DFT results

We ran ωB97X-D3(BJ) on gaseous LuF3⁻ (doublet, anion of: lutetium trifluoride) and found that its Lu Hirshfeld charge is 0.23 e, its Hirshfeld charge q(F) per atom is -0.41 e, its Hirshfeld spin population on the Lu atom is 0.96 and its Hirshfeld spin population on each F atom is 0.01.

We ran ωB97X-D3(BJ) on gaseous LuOCl (name: chlorooxolutetium) and found that its Lu Hirshfeld charge is 0.97 e, its O Hirshfeld charge is -0.63 e and its Cl Hirshfeld charge is -0.34 e.